First-principles data

r²SCAN predicts that Pt2SrZn4 [P42/mnm] has a total magnetic moment per atom of 0.00 Bohr magnetons per atom.